[LDA] Cs4O5At in I4, neutral Cs vacancy, 30-atom cell (remark: doubtful: the average over energy may be far from the value at the Fermi level itself, and can even change the other way): density of states within about 0.4 eV of the Fermi energy = 0.283 states/eV per atom
[GGA-PBEsol] Ga3PdSr2 in P-6m2, No. 187, neutral point defect Ga_Pd, 24 atoms per supercell: density of states within about 0.4 eV of the Fermi energy = 0.573 states/eV per atom
[HSE] PdRh3Y4 in P4/mmm, No. 123, neutral point defect Vac_Rh (site 1 of 3), 32 atoms per supercell: density of states within about 0.4 eV of the Fermi energy = 0.427 states/eV per atom
[HSE] Pd3Pt4Ir in C2/m, No. 12, neutral point defect Vac_Pd (next to 4 Pd and 8 Pt), 32 atoms per supercell: density of states within about 0.4 eV of the Fermi energy = 0.979 states/eV per atom
[HSEsol] Fe2CuGe2 in Pmma, No. 51, neutral point defect Vac_Cu, 30 atoms per supercell: density of states within about 0.4 eV of the Fermi energy = 0.294 states/eV per atom, spin polarization near the Fermi level = -20.58 %, net spin magnetic moment per cell = 28.96 μ_B, largest on-site spin moment = 2.752 μ_B
[r2SCAN+SOC] Ga6RuSr2 in P-3, No. 147: density of states within about 0.4 eV of the Fermi energy = 0.407 states/eV per atom
[r²SCAN] Pt2CoSc in P4/mmm, No. 123: density of states within about 0.4 eV of the Fermi energy = 0.487 states/eV per atom, spin polarization near the Fermi level = -63.77 %, largest on-site spin moment = 1.890 μ_B
[MS-PBEl] Nb4TaSr2CO8 in Imma, No. 74, dopants close together: density of states within about 0.4 eV of the Fermi energy = 0.229 states/eV per atom
[r²SCAN] Ti6GaSi in P-6m2, Ge substituting for Si, 1 in 6: density of states within about 0.4 eV of the Fermi energy = 0.861 states/eV per atom
[LDA] awaruite (FeNi3): density of states within about 0.4 eV of the Fermi energy = 0.976 states/eV per atom, spin polarization near the Fermi level = -57.05 %, largest on-site spin moment = 2.774 μ_B; vs measured: ordered moment = 2.97 μB (Cu3Au type (L1_2), for Fe, 298 K, neutron diffraction and magnetization)
[rev-vdW-DF2] Zr3HfSTe7 in P3m1, No. 156, point defect Ti_Hf, 1/4 substitution: density of states within about 0.4 eV of the Fermi energy = 0.304 states/eV per atom
[optB88-vdW] GaHf6Sb2 in P-62m, No. 189, point defect As_Sb, 1/6 substitution: density of states within about 0.4 eV of the Fermi energy = 0.391 states/eV per atom
[HSE] Y2CrMoCSi2 in Cm, Mn substituting for Cr, 1 in 4: density of states within about 0.4 eV of the Fermi energy = 0.320 states/eV per atom, spin polarization near the Fermi level = 1.34 %, net spin magnetic moment per cell = 7.148 μ_B, largest on-site spin moment = 3.370 μ_B
[r2SCAN+D3(BJ)] TaMo4Se10 in P1, Sb substituting for Mo (site 3 of 4), 1 in 8: density of states within about 0.4 eV of the Fermi energy = 0.252 states/eV per atom
[GGA-PBEsol] PdRuSb in F-43m, No. 216: density of states within about 0.4 eV of the Fermi energy = 0.589 states/eV per atom, modulus of rigidity (Hill average) = 49.73 GPa, VRH Young's modulus = 135.7 GPa, C11 = 232.8 GPa, C12 = 133.8 GPa, C44 = 49.88 GPa
[HSE] Ni2Rh7 in P-31m, No. 162, point defect Co_Ni, 1/6 substitution: density of states within about 0.4 eV of the Fermi energy = 0.722 states/eV per atom, spin polarization near the Fermi level = 5.96 %, net spin magnetic moment per cell = 13.46 μ_B, largest on-site spin moment = 2.424 μ_B
[HSE] MoTiCN in P3, No. 143, neutral point defect Vac_C, 36 atoms per supercell: density of states within about 0.4 eV of the Fermi energy = 0.278 states/eV per atom
[GGA-PBEsol] PdPtTi2 in Cmmm, No. 65, neutral point defect Pt_Ti, 32 atoms per supercell: density of states within about 0.4 eV of the Fermi energy = 1.040 states/eV per atom
[HSE] Sn2Mn in I4/mcm, No. 140, point defect Y_Sn, 1/16 substitution: density of states within about 0.4 eV of the Fermi energy = 0.423 states/eV per atom, spin polarization near the Fermi level = -13.75 %, net spin magnetic moment per cell = 32.09 μ_B, largest on-site spin moment = 4.336 μ_B
[optB88-vdW] V13Pd3 in Amm2: density of states within about 0.4 eV of the Fermi energy = 1.056 states/eV per atom
[LDA] InPd3 in Pm-3m, No. 221: density of states within about 0.4 eV of the Fermi energy = 0.739 states/eV per atom
[rMS-RPBEl] Ta3B2 in P4/mbm, No. 127, point defect Ir_Ta (6-fold site), 1/18 substitution: density of states within about 0.4 eV of the Fermi energy = 0.284 states/eV per atom
[r2SCAN+D3(BJ)-ATM] Pd5VAs in P4/mmm, No. 123, point defect Ag_Pd (11-fold site), 1/20 substitution: density of states within about 0.4 eV of the Fermi energy = 0.524 states/eV per atom, spin polarization near the Fermi level = 53.65 %, net spin magnetic moment per cell = 8.935 μ_B, largest on-site spin moment = 2.171 μ_B
[r²SCAN] Cu3BaS3 in R-3, No. 148: density of states within about 0.4 eV of the Fermi energy = 0.643 states/eV per atom
[GGA-PBEsol] Sn4PdRhCa2 in Amm2, No. 38, point defect Mn_Rh, 1/4 substitution: density of states within about 0.4 eV of the Fermi energy = 0.435 states/eV per atom, spin polarization near the Fermi level = -13.01 %, net spin magnetic moment per cell = 2.872 μ_B, largest on-site spin moment = 3.059 μ_B
[vdW-DF-cx] Ni2Se3 in R-3c, No. 167, neutral point defect Vac_Ni, 30 atoms per supercell: density of states within about 0.4 eV of the Fermi energy = 0.632 states/eV per atom
[r²SCAN] Sn8Ge7Si in P3m1, neutral Sn interstitial, 48-atom cell: density of states within about 0.4 eV of the Fermi energy = 0.152 states/eV per atom
[HSE] AlGaPt2Sr in I-4m2, No. 119, point defect Pd_Pt, 1/10 substitution: density of states within about 0.4 eV of the Fermi energy = 0.382 states/eV per atom
[r²SCAN] cubic Laves phase Ni2Yb, neutral point defect Yb_Ni, 24 atoms per supercell: density of states within about 0.4 eV of the Fermi energy = 0.659 states/eV per atom
[BEEF-vdW] PdSr3P4 in Immm, No. 71, point defect Na_Sr (8-fold site), 1/12 substitution: density of states within about 0.4 eV of the Fermi energy = 0.303 states/eV per atom
[GGA-PBEsol] Co3Hf2Ge in P63/mmc, No. 194: density of states within about 0.4 eV of the Fermi energy = 0.896 states/eV per atom, modulus of rigidity (Hill average) = 88.76 GPa, VRH Young's modulus = 232.4 GPa, C11 = 367.7 GPa, C12 = 100.2 GPa, C13 = 133.4 GPa
[r2SCAN+D3(BJ)] Hf4C3S in R-3m, No. 166, neutral point defect Vac_Hf (3-fold site), 32 atoms per supercell: density of states within about 0.4 eV of the Fermi energy = 0.129 states/eV per atom